Computed values

compound, space group, functional, band gap by r2SCAN with spin-orbit coupling [eV]
hexagonal K2HgSn, P63/mmc, r2SCAN with spin-orbit coupling, 0.27